Calculated properties

compound	system	theory	remark	⁷¹Ga quadrupolar coupling constant C_Q [MHz]
a-InGaO (In:Ga = 1:5)	Ga atom (bonded to 6 O; 3.16 Å from the defect) at interstitial H (charge -1; as H on metal; nearest metals Ga at 1.5 Å, In at 2.2 Å, Ga at 2.7 Å, Ga at 3.1 Å and Ga at 3.2 Å)	LAK on r2SCAN geometries	such values missed their lab check; a learned potential made the glass; usually not the lowest form at this charge	-14.5
Ga$_{2}$O$_{3}$ in the amorphous phase	Ga atom (bonded to 5 O; 3.51 Å from the defect) at interstitial H (charge +1; as a hydroxyl; nearest metals Ga at 2.4 Å, Ga at 2.5 Å, Ga at 2.5 Å, Ga at 2.6 Å and Ga at 3.0 Å)	LAK on r2SCAN geometries	such values missed their lab check; a learned potential made the glass	-22.4
a-GaZnO (Ga:Zn = 5:1)	Ga atom (bonded to 5 O; to 4 O without the defect; 3.84 Å from the defect) at an O vacancy holding one H (charge -1; as H on metal; the missing O was bonded to 2 Ga and 1 Zn; nearest metals Ga at 1.6 Å, Ga at 1.6 Å, Zn at 2.3 Å, Ga at 2.9 Å and Ga at 3.1 Å)	LAK on r2SCAN geometries	such values missed their lab check; a learned potential made the glass; metals trap two of the electrons	11.1